Simulation summary

At the r2SCAN+rVV10 level, CsKTl2Se4 in I422 (I422 order with 33% unlike pairs) shows a computed VBM–CBM gap of 1.49 eV.